Simulation summary

Formula  Space group  Functional  Formation energy [eV per atom]
Zr$_{2}$NbS$_{3}$Te$_{3}$  #156  r2SCAN+D3(BJ)  -1.2